Calculated properties

We ran RPBE//r2SCAN+rVV10 on the ligand transfer F* + SiBr4 → Br* + SiFBr3, which hands Br to a top Zr atom (originally bonded to 5 F and 3 O) on fluorine-terminated m-ZrO$_{2}$($\bar{1}$11) with a F surface density of 18.0 nm⁻² (1.33 nm² cell) (remark: not checked against measurements; the product has a lower form; the starting site has a lower form; the surface is metastable, as it has a lower form) and found that its reaction energy (from the separated reactants to the separated products) is 1.10 eV and its desorption energy of the gaseous product is -0.34 eV.
When the reaction Ir(C2H4)2(Cp)* → Ir(C2H4)(Cp)* + C2H4* on Ir(111) precovered with 1.9 (Cp) per nm² (1.61 nm² cell) is calculated with RPBE//rev-vdW-DF2 (remark: the layer has a lower arrangement that the search missed; the barrier may be too high, as the path starts above the reactants' lowest state; the reactant is unbound in this method, so this means little), the activation barrier from the adsorbed reactant is 2.20 eV.
When gaseous CdC13H31NP2Se2 in the saturated vapor over solid Cd2(C12H28NP2Se2)2(Me)2 (C12H28NP2Se2 has SMILES CC(C)P(=[Se])(N=P([Se-])(C(C)C)C(C)C)C(C)C) (molecular crystal, space group P-1, 1 formula unit per primitive cell) is calculated with rev-vdW-DF2 (remark: this method missed its lab check on differences between like compounds; melting and decomposition are ignored; this method overstates metal-organics' vapor pressures, on average over tenfold; this functional's sublimation energies depend on the pseudopotentials), the mole fraction (at the temperature where the vapor pressure is 1 Torr) is 1.
We ran HSE06 on r2SCAN+rVV10 geometries on a (110) superlattice of perovskite BaTiO3 and CaTiO3 (1 and 1 cation planes in turn, stress-free, space group Amm2) (remark: not checked against measurements; functionals give different forms of the perovskite cell) and found that its theoretical band gap is 3.65 eV.
We ran optB88-vdW//rev-vdW-DF2 on the reaction Ni(CH2CHCH2)(Cp)* → Ni(CH2CCH2)(Cp)* + H* on Ni-terminated δ-Ni2Si(100) (axes b < a < c) (remark: the same calculation in rev-vdW-DF2 missed its lab check; an adsorbate's ring lies on the surface, and has nearly left its metal; the barrier may be too low, as DFT didn't follow the whole path; DFT didn't follow the whole path) and found that its activation barrier from the adsorbed reactant is 1.65 eV.
We ran r2SCAN on InGaZnO$_{4}$:Pb (R3m, 11.1% substitution on the Zn site, [Pb] = 1.4×10²¹ cm⁻³) (crystal with Ga and Zn in separate layers, periodic array of neutral dopants, at the undoped r2SCAN lattice, no spin-orbit coupling) (remark: not checked against measurements; the conduction band edge is ill-defined) and found that its shift on doping of the lowest level into which the conduction band edge splits is -0.956 eV, its spectral weight of the lowest level into which the conduction band edge splits is 45 %, its shift on doping of the second-lowest level into which the conduction band edge splits is 0.588 eV and its spectral weight of the second-lowest level into which the conduction band edge splits is 53 %.
When the reaction SiH4* + Cl* → SiH3* + HCl* on Si-terminated PtSi(011) (axes b < a < c) precovered with 6.3 Cl per nm² (1.58 nm² cell) is calculated with harmonic transition-state theory on rev-vdW-DF2 (remark: this method missed its lab check on clean surfaces' barriers; the surface itself rearranges; only an estimate, as no saddle converged), the log10 of the backward rate constant in s⁻¹ (300 °C, per site at unit coverages) is 4.8.
When the wet-etch step in which HF and H$_{3}$O⁺ in water jointly break the Y-O bond of the Y$_{2}$O$_{3}$ cluster model Y(OH)F(H$_{2}$O)-OY(OH)$_{2}$(H$_{2}$O) (3 further explicit waters, etchant at 1 mol/L, its parts already together, a path on which the metal first binds the new group) is calculated with ωB97M-V/C-PCM//B3LYP-D4 (remark: this method missed its lab check; the change with temperature is unreliable; the metal has fewer neighbors than in many solids, so may react far more easily than its film; the metal may hold too few waters; ωB97M-V's barriers on metals are below measured ones; forms with a further bridge, which can be much lower, were left out), the log10 of the Eyring rate per bond in s⁻¹ (80 °C, 1 mol/L of preassociated etchant) is 3.5.
We ran HSE06//r2SCAN+rVV10 on the removal of one surface atom as SrCl2(g) on tetragonal SrTiO$_{3}$(001) with a SrO top layer, originally bare, after O-to-Cl substitution of 7.4 O per nm² at 2 Cl per replaced O (1.21 nm² cell) (remark: not checked against measurements; a rebuilt layer, which a real surface needn't reach; an upper bound) and found that its removal energy (at the easiest site found, with any ligands taken from the surface) is 3.42 eV.
We ran DD-RSH-CAM on Pt on the Al site in ordered In$_{0.125}$Al$_{0.875}$N (Cm) (an ordered alloy, on the 2a site with 4 N neighbours at a mean 1.91 Å) (remark: spin-orbit coupling matters here, and is left out; less sure for a partly filled d or f shell) and found that its transition level above valence band (-1/-2) is 3.76 eV, its transition level below conduction band (-1/-2) is 1.45 eV, its transition level above valence band (-2/-3) is 4.61 eV and its transition level below conduction band (-2/-3) is 0.61 eV.
When gaseous SbOF (name: fluorooxoantimony) is calculated with G0W0@ωB97X-D3(BJ)//ωB97X-D3(BJ), the binding energy of occupied level 1 (counted from the highest, with levels of like energy grouped) is 10.9 eV.
We ran PBEsol on an α-In2Se3-type monolayer of AlInSe3 (Se-Al-Se-In-Se from the bottom) (the polar form is the one with its fourfold metal below, in a form that is polar, but stacked as AbBaC, on its own relaxed lattice) (remark: not checked against measurements) and found that its energy relative to the polar form is -2.40 meV per 5-atom cell.
When the band of the Si-O stretch of OH bonded to Si (mixed with the motion of the slab's own bonds; one mode per cell) at the reacting site before the step O-H* + O-Hf(OMe)3* → (O)2Hf(OMe)2* + MeOH (earlier: Hf(OMe)4 monomer binds at O-H and loses OMe as MeOH) on a-SiO$_{2}$ terminated by OH at an areal density of 4.1 nm⁻² (1.5 nm² cell) is calculated with r2SCAN+rVV10 (remark: such values missed their lab check in r2SCAN+rVV10; one small patch, and a learned potential made the glass), the harmonic wavenumber is 960 cm-1 and the harmonic wavenumber with D in place of H is 963 cm-1.
We ran rev-vdW-DF2 on AlBr3 adsorbed on Al-terminated D023-ZrAl3(110) (remark: this method missed its lab check on binding energies) and found that its harmonic free energy of adsorption at 10 Pa (200 °C) is -1.09 eV, its harmonic free energy of adsorption at 10 Pa (300 °C) is -0.83 eV and its harmonic free energy of adsorption at 10 Pa (400 °C) is -0.58 eV.
When the intermediate in the aqueous cleavage of the W-N bond of WO2(OH)-NHWO2OH (a cluster model of the oxidised surface of a nitride of W) by HF with H3O⁺ (3 further explicit waters, etchant at 1 mol/L, its parts already together, a path on which the metal first binds the new group; at this point: with the bond whole and a new group other than water on the metal) is calculated with B3LYP-D4/C-PCM, the W-N distance (bond to the leaving group) is 2.175 Å, the W-F distance (new bond) is 1.916 Å and the angle between the new bond and the bond to the leaving group is 160 degrees.
We ran r2SCAN on the 48 In atoms in amorphous In-Zn oxide (In:Zn = 2:1) (defect-free, quenched sample 5) (remark: such values missed their lab check, which had only other elements; a learned potential made the glass) and found that its mean size of the quadrupole coupling C_Q of ¹¹⁵In (over all) is 187 MHz, its mean size of the quadrupole coupling C_Q of ¹¹⁵In (over the 21 bonded to 5 O) is 202 MHz and its mean size of the quadrupole coupling C_Q of ¹¹⁵In (over the 26 bonded to 6 O) is 168 MHz.
We ran BEEF-vdW on rev-vdW-DF2 geometries on an ordered monolayer of the carboxylic acid C7H5F9O2 (R-COOH → RCOO* + ½ H2, R = 1H,1H,2H,2H-perfluorohexyl) on clean Mo(110) (2.86 molecules per nm², 1 per cell) (remark: not checked against measurements; a carboxylate has bent over, and binds through its carbon too) and found that its reaction energy per molecule (from the uncoated surface and the gas, negative if favourable) is -2.21 eV.
We ran LAK with a full core hole on r2SCAN geometries on an O atom (of a hydroxyl; neighbours Zn at 2.08 Å (which has 4 O), In at 2.15 Å (6 O), In at 2.32 Å (6 O); H at 0.999 Å; 1.0 Å from the defect) at interstitial H (charge +1; as a hydroxyl; nearest metals In at 2.5 Å, Zn at 2.5 Å, Zn at 2.8 Å, In at 2.9 Å and In at 3.0 Å) in amorphous In-Ga-Zn oxide (In:Ga:Zn = 3:2:1) (1 eV broadening, energy scale calibrated to ZnO's measured peak) (remark: such values missed their lab check; a learned potential made the glass) and found that its onset of the O K-edge absorption (where the cross-section reaches 0.25 Mb) is 533.00 eV, its centroid of the O K-edge absorption (over 528 to 548 eV) is 539.56 eV, its peak energy of the O K-edge absorption (1st of 3 peaks) is 534.5 eV, its peak energy of the O K-edge absorption (2nd of 3 peaks) is 539.3 eV and its peak energy of the O K-edge absorption (3rd of 3 peaks) is 545.3 eV.
When a Nb adatom on Pd(111) is calculated with transition-state theory on RPBE with PBEsol's prefactor (remark: the same calculation in r2SCAN+rVV10 missed its lab check on barriers; the program warned about an electronic state; the slab's magnetism may be an artefact; only a scale, as the barrier is under 3 kT), the rate per path of hopping in the easiest direction (25 °C) is 2.9e+11 s⁻¹, the rate per path of hopping in the easiest direction (100 °C) is 4.8e+11 s⁻¹, the rate per path of hopping in the easiest direction (250 °C) is 8.8e+11 s⁻¹ and the rate per path of hopping in the easiest direction (400 °C) is 1.2e+12 s⁻¹.
When a shorted capacitor of wurtzite ZnO (0001) between Ni(111) electrodes (8 cation planes thick, fcc Ni strained to fit the film, abrupt single-domain model) is calculated with RPBE on r2SCAN+rVV10 geometries (remark: not checked against measurements; a band edge is near the Fermi level in r2SCAN+rVV10, so carriers may spill into the film), the out-of-plane electric field in the film (negative if it opposes the polarization) is 3.9 MV/cm.
We ran LAK ΔSCF on r2SCAN geometries on a Zn atom (neighbours O at 1.91, 2.02 and 2.03 Å; H at 1.70 Å; nearest metal Zn at 2.79 Å; 1.7 Å from the defect) at an O vacancy holding two H (charge 0; as two H on metals; the missing O was bonded to 1 Ga and 3 Zn; nearest metals Ga at 1.8 Å, Zn at 2.0 Å, Zn at 2.7 Å, Zn at 2.8 Å and Zn at 3.1 Å) in a-GaZnO (Ga:Zn = 1:5) (remark: not checked against measurements; a learned potential made the glass) and found that its core-level Zn 2p binding-energy shift (relative to its element's mean in the defect-free film) is 0.10 eV.
We ran HSE06 on Rh on the Al site in alpha-aluminum oxide (R$\bar{3}$c) (charge -2, spin 1, about C3 symmetry, nucleus: O with 3 Al at 1.78 to 1.91 Å and 1 Rh at 2.27 Å, 2.27 Å from the atom with the most spin, mean of 3 alike) and found that its principal ¹⁷O hyperfine value (smallest in size) is -26.1 MHz, its principal ¹⁷O hyperfine value (middle in size) is -26.2 MHz, its principal ¹⁷O hyperfine value (largest in size) is -42.8 MHz and its core-polarization part of the isotropic ¹⁷O hyperfine coupling is 3.65 MHz.
We ran binary-encounter-Bethe (BEB) theory on G0W0 levels//ωB97X-D3(BJ) on gaseous P(tBu)Cl2 (name: (tert-butyl)dichlorophosphine) (remark: this method missed its lab check) and found that its peak total electron-impact ionization cross section is 22.0 Å².
When an O atom (bonded to 3 In and 1 Zn; to 3 In without the defect; 3.10 Å from the defect) at an O vacancy holding one H (charge -1; as H on metal; the missing O was bonded to 4 In; nearest metals In at 2.1 Å, In at 2.1 Å, In at 2.5 Å, In at 2.6 Å and In at 2.8 Å) in non-crystalline In–Ga–Zn oxide with [In]:[Ga]:[Zn] = 3:1:1 is calculated with r2SCAN (remark: not checked against measurements; a learned potential made the glass; it may ionize in a larger cell; metals trap two of the electrons, and in HSE06 such forms are almost never as stable as charge +1; without the cell's charged background, about 0.2 eV higher per unit of positive charge; with the core hole its sign may differ), the initial-state O 1s binding-energy shift (relative to its element's mean in the defect-free film) is -0.15 eV and the initial-state O 1s binding-energy shift (relative to the same atom without the defect) is 0.04 eV.
We ran RPBE on an As dangling bond (backed by two Ga and one Al) near the interface of Al2O3 on As-terminated GaAs(001) (1.0 Å into the GaAs from interface 2, the lower As-terminated (001) face of GaAs against Al2O3, total charge 0, reaction: As• + NH3 → As-NH2 + H) (remark: one path at one site in one model; the released atom ends up bonded, not free; not checked against measurements) and found that its forward barrier is 1.43 eV.
When dissociation of adsorbed CH$_{2}$CHCH$_{2}$ into CH$_{2}$CCH$_{2}$* and H* on Si-terminated NiSi$_{2}$(111) bearing 5.2 CH$_{3}$ per nm² (1.15 nm² cell) is calculated with harmonic transition-state theory on r2SCAN+rVV10//rev-vdW-DF2 (remark: the same calculation in rev-vdW-DF2 missed its lab check on clean surfaces' barriers), the log10 of the forward rate constant in s⁻¹ (200 °C) is 1.2, the log10 of the forward rate constant in s⁻¹ (300 °C) is 3.1, the log10 of the forward rate constant in s⁻¹ (400 °C) is 4.4 and the log10 of the backward rate constant in s⁻¹ (300 °C, per site at unit coverages) is 3.9.
We ran PBEsol on HSE06 geometries on Re on Ga's site in wurtzite GaN (P63mc) (charge +1, spin 1/2, about Cs symmetry, nucleus: Ga with 4 N at 1.94 to 1.97 Å, 3.34 Å from the atom with the most spin) (remark: the isotropic part lacks core polarization) and found that its isotropic ⁶⁹Ga hyperfine coupling a is -7.31 MHz and its axial ⁶⁹Ga hyperfine coupling b (A∥ = a + 2b) is -0.50 MHz.
We ran LAK on r2SCAN geometries on a Zn atom (bonded to 3 O and 1 H; to 4 O without the defect; 1.90 Å from the defect) at an O vacancy holding one H (charge -1; as H on metal; the missing O was bonded to 1 Ga and 3 Zn; nearest metals Zn at 1.8 Å, Zn at 1.9 Å, Ga at 2.3 Å, Zn at 2.4 Å and Zn at 3.3 Å) in amorphous Ga-Zn oxide (Ga:Zn = 1:2) (remark: such values missed their lab check; a learned potential made the glass; metals trap two of the electrons, and in HSE06 such forms are almost never as stable as charge +1; includes a lasting rearrangement of the glass) and found that its quadrupole coupling C_Q of ⁶⁷Zn is 32.4 MHz.
We ran r2SCAN on an O atom (neighbours Zn at 1.88 Å (which has 4 O), Zn at 1.97 Å (3 O), Zn at 1.98 Å (4 O), Zn at 2.05 Å (4 O); 2.69 Å from the defect) at an O vacancy holding one H (charge -1; as H on metal; the missing O was bonded to 1 In, 1 Ga and 2 Zn; nearest metals Ga at 1.7 Å, Zn at 1.9 Å, In at 2.1 Å, Zn at 2.2 Å and Zn at 3.4 Å) in InGaZnO$_{4}$ (amorphous, quench rate = 270 K/ps) (remark: not checked against measurements; a learned potential made the glass; metals trap two of the electrons, and in HSE06 such forms are almost never as stable as charge +1; without the cell's charged background, about 0.2 eV higher per unit of positive charge; with the core hole its sign may differ) and found that its initial-state O 1s binding-energy shift (relative to its element's mean in the defect-free film) is 0.06 eV and its initial-state O 1s binding-energy shift (relative to the same atom without the defect) is -0.39 eV.
When an orthorhombic (Pca2_1) Hf$_{0.5}$Zr$_{0.5}$O$_{2}$(001) ferroelectric capacitor with Ta-terminated TaN(111) electrodes at zero bias (8 cation planes thick, ordered alloy, rock-salt TaN strained to fit the film, abrupt single-domain model, polarization counted from cubic fluorite, with 1/2 O added for each outermost cation at its top interface, polarized toward the top interface, at the interface that the polarization points toward) is calculated with r2SCAN+rVV10 (remark: not checked against measurements; an electrode reconstructed), the distance from the film's outermost cations to the electrode's first plane is 2.80 Å, the buckling of the electrode's first plane is 0.47 Å, the Bader charge of the nearer half of the electrode is 4.57 e/nm², the mean Bader charge of the film's outermost O is -1.30 e and the greatest height of the film's O beyond its outermost cations is 1.74 Å.
We ran transition-state theory on PBEsol on an isolated Pt adatom at the A step of stepped Zr(0001) (square microfacet) (remark: the same calculation in r2SCAN+rVV10 missed its lab check on barriers) and found that its rate per path of hopping on the terrace (25 °C) is 1.5e+06 s⁻¹, its rate per path of hopping on the terrace (100 °C) is 2.6e+07 s⁻¹, its rate per path of hopping on the terrace (250 °C) is 6.7e+08 s⁻¹ and its rate per path of hopping on the terrace (400 °C) is 4.1e+09 s⁻¹.
When substitutional Sc at the Si site 5.0 Å below the Ni/Si-terminated NiSi(010) surface (axes b < a < c) is calculated with rev-vdW-DF2, the height of Sc above the clean surface's top atoms is -4.86 Å, the displacement of Sc from the lattice site is 0.28 Å, the distance from Sc to the nearest Ni is 2.42 Å, the distance from Sc to the nearest Si is 2.79 Å, the Bader charge of Sc is 1.40 e and the largest displacement of a host atom is 0.41 Å.